- weberite-type Y3TaO7 (No. 20), temperature: 1600: PET-MAD, by classical dynamics linear thermal expansivity α averaged over 300–1600 K in MD with a foundation potential 11.1 ×10⁻⁶ K⁻¹